First-principles data

| Compound | System | Functional | Remark | Result |
|---|---|---|---|---|
| SiO2(101) (α-cristobalite, single SiOH: 4.9 nm⁻²) | C atom (bonded to H, 2 C and Sc; C-C 1.41 Å, C-Sc 2.49 Å; one of 10 alike) of intact adsorbed ScCp3, adsorption density 0.61 nm⁻² | PBEsol ΔSCF on r2SCAN+rVV10 geometries | not checked against measurements; partly dissociated, with a bond stretched by over 18% | core-level C 1s binding-energy shift (relative to C bonded to H, 2 C and Sc in gaseous ScCp3) -0.33 eV |
| zinc-blende gallium arsenide | C-S pair (C_As–S_As), charge 0, atom: C with 4 Ga at 2.02 to 2.06 Å, part of the defect | HSE06 ΔSCF on r2SCAN geometries | such values missed their lab check; one k-point can split like atoms by about 0.3 eV | core-level C 1s binding-energy shift (relative to C on As's site at charge -1) 0.31 eV |
| bare (111)-oriented aluminum surface | C atom (in C6H7; bonded to H and 2 C, and to Al of the surface; one of 4 alike) of reacted Pt(MeCp)Me3 (split into C3H9Pt (on Al) and C6H7 (on Al)), adsorption density 0.91 nm⁻² | PBEsol ΔSCF on r2SCAN+rVV10 geometries | not checked against measurements; other products may be lower | core-level C 1s binding-energy shift (relative to C bonded to H, 2 C and Pt in gaseous Pt(MeCp)Me3, a mean over 4 such atoms, after adding the adsorbate-free surface's work function) -1.20 eV |
| amorphous HfO2 with 6.7 OH per nm² | C atom (in a molecule with no bond to the surface; bonded to O and Mo; one of 6 alike) of intact adsorbed Mo(CO)6, coverage 0.84 per nm² | HSE06 ΔSCF on r2SCAN+rVV10 geometries | not checked against measurements; one small patch, and a learned potential made the glass; less sure, as electrons probably drifted into a level that the hole pulls down | core-level C 1s binding-energy shift (relative to C bonded to O and Mo in gaseous hexacarbonylmolybdenum) -0.81 eV |
| gaseous imidazole | C atom (bonded to H, C and N; the higher in binding energy of 2 such), isolated molecular species | all-electron r2SCAN ΔSCF on r2SCAN+rVV10 geometries | - | core-level C 1s binding-energy shift (relative to C bonded to 4 H in gaseous CH4) 0.41 eV |
| chlorinated α-Al2O3(0001) surface with 5.1 nm⁻² terminal Cl and 5.1 nm⁻² bridging OH | C atom (in C2H5Zn; bonded to 3 H and C) of the adsorbed product of the step O-H* + ZnEt2 → O-ZnEt* + C2H6, adsorption density 0.73 nm⁻² | r2SCAN ΔSCF on r2SCAN+rVV10 geometries | not checked against measurements; the product may have lower forms | core-level C 1s binding-energy shift (relative to C bonded to 3 H and C in gaseous ZnEt2) -0.43 eV; initial-state part of the C 1s shift (relative to C bonded to 3 H and C in gaseous ZnEt2) 0.58 eV; final-state (screening) part of the C 1s shift (relative to C bonded to 3 H and C in gaseous ZnEt2) -1.01 eV |
| bare β-Si3N4 (10-10) surface | C atom (bonded to 3 H and N; one of 2 alike) of intact adsorbed SiMe3(NMe2), adsorption density 0.76 nm⁻² | PBEsol ΔSCF on r2SCAN+rVV10 geometries | not checked against measurements; a bond of the surface opens | core-level C 1s binding-energy shift (relative to C bonded to 3 H and N in gaseous SiMe3(NMe2)) 1.01 eV |
| bare Ta(110) | C atom (bonded to O and 2 C, and to Ta of the surface; one of 2 alike) of intact adsorbed hexafluoroacetylacetone (enol), coverage 0.81 per nm² | PBEsol ΔSCF on r2SCAN+rVV10 geometries | not checked against measurements | core-level C 1s binding-energy shift (relative to C bonded to O and 2 C in gaseous Hhfac, a mean over 2 such atoms, after adding the adsorbate-free surface's work function) -3.45 eV |